Calculations on the (11-20) face of ordered Cd0.4Hg0.4Zn0.2Te in R3m (4.6 Å film) with DFT (LDA) yield an ionisation energy of 5.49 eV.

With DFT-PBE, we obtain for a film with its surfaces parallel to the (110) planes of AlSb (about 9 Å thick, with P for the outermost Sb) an ionisation energy of 5.07 eV.

Calculations on the (100) face of ScCsF4 in I-4m2 (16.2 Å film) with DFT-PBEsol yield an ionisation energy of 7.95 eV.

With DFT-r2SCAN, we obtain for the (001) face of Sc2YN3 in Cmcm (11.7 Å film) an ionisation energy of 3.41 eV.

Calculations on the (110) face of ordered Ge0.5Si0.5O2 in I41md (8.6 Å film) with SCAN yield an ionisation energy of 8.93 eV.

In experiments on SnO (P4/nmm), the ionisation energy is 4.65 eV (film, p-type, measured in air, photoelectron spectroscopy in air). With r2SCAN+D3(BJ), we obtain for a nanosheet of romarchite (SnO) (1 layer) an ionisation energy of 5.73 eV.

Calculations on the point defect Hf_Pt^0 in a sheet of PtZrHfS6 (36-atom cell) with DFT-PBE yield an ionisation energy of 6.31 eV.

Calculations on the (10-10) face of wurtzite MgTe (16.0 Å film) with DFT-PBE yield an ionisation energy of 5.81 eV.